| Formula | Space group | Method | Remark | Result |
|---|---|---|---|---|
| RhCoCsS3 | No. 11 | r2SCAN | - | minimum cobalt–sulfur bond distance d_min 2.24 Å; minimum rhodium–sulfur bond distance d_min 2.35 Å; minimum cesium–sulfur bond distance d_min 3.43 Å |
| AlIrNiSc | No. 216 | r2SCAN | - | imaginary part of the dielectric constant due to interband transitions at 3 eV 11; imaginary part of the dielectric constant due to interband transitions at 5 eV 14 |
| Zn11Ni2 | No. 217 | r2SCAN | - | imaginary part of the dielectric constant due to interband transitions at 3 eV 21; imaginary part of the dielectric constant due to interband transitions at 5 eV 5.2 |
| SmO2H2Br | No. 11 | r²SCAN+rVV10 shifted to the HSE06 gap | 4f levels left out | photon energy at which the direct absorption coefficient reaches 1 μm⁻¹ 6.20 eV; calculated E_onset − Eg 0.81 eV; photon energy at which the direct absorption coefficient reaches 10 μm⁻¹ 6.48 eV; direct-transition absorption coefficient α(589 nm) 0.00 per μm; ideal solar cell efficiency for a 0.5 μm thick absorber with direct absorption only 0.0 % |